First-principles data

| formula | space group | system | theory | remark | minimum bond angle in the dislocation core [°] | max. bond angle in the core region [°] | minimum Voronoi atomic volume deviation from the bulk value in the core region [%] | maximum Voronoi volumetric strain of an atom in the core, relative to bulk [%] |
|---|---|---|---|---|---|---|---|---|
| GaAs | F-43m | perfect screw dislocation, Burgers vector 1/2⟨110⟩, line along ⟨110⟩, core structure: shuffle set, in the middle of a six-membered ring, dipole array with cores 20 Å apart | DFT (r2SCAN) | not checked against measurements | 90 | 131 | -2.2 | 1.8 |